1. Pd8SbTe2 (space group C2/m, No. 12): PET-OMat-S (machine-learned potential) bulk modulus 119 GPa